Calculated properties

| crystal | symmetry | functional | E_form [eV per atom] |
|---|---|---|---|
| C13H14N2O | #2 | r2SCAN+rVV10 | -0.1 |
| AmRa4O5 | #79 | DFT (r2SCAN) | -2.6 |
| ordered Sr0.5Ca0.5Zn2 | #216 | DFT (r2SCAN) | -0.2 |
| BeTlCl3 | #12 | r2SCAN+rVV10 | -1.6 |
| AuPt3Hf2 | #99 | DFT (r2SCAN) | -1.1 |
| Zn4RuBa2 | #139 | DFT (r2SCAN) | -0.1 |
| MgNa2Br4 | #65 | r2SCAN+rVV10 | -1.8 |
| La3Pd4 | R-3 | DFT (r2SCAN) | -0.9 |
| K3AtBr2 | #164 | r2SCAN+rVV10 | -1.8 |
| VAgSe2 | #57 | DFT (r2SCAN) | -0.6 |
| Co2LaSi | #63 | DFT (r2SCAN) | -0.4 |
| Pd7InSb2As2 | I4/mmm | DFT (r2SCAN) | -0.4 |
| Y8Ge3Te4S | #166 | r2SCAN+rVV10 | -1.6 |
| Zn7AgCa2 | #115 | DFT (r2SCAN) | -0.2 |
| NiCaRb2Cl6 | #166 | r2SCAN+U+rVV10 | -2.0 |
| rock-salt SnSb | #225 | r2SCAN+rVV10 | 0.0 |
| Ga4In5Cd | #123 | DFT (r2SCAN) | 0.1 |
| OsNdO4 | #33 | DFT (r2SCAN) | -2.3 |
| Sn2IrNi | #51 | DFT (r2SCAN) | -0.2 |
| SnPd9Zr2 | #123 | DFT (r2SCAN) | -0.7 |
| Au3LaTe3 | #148 | r2SCAN+rVV10 | -0.6 |
| AlTaZr2 | #123 | DFT (r2SCAN) | -0.2 |
| MgMn6P4 | P-6m2 | DFT (r2SCAN) | -0.6 |
| PaY3Cs4S8 | #166 | r2SCAN+rVV10 | -2.1 |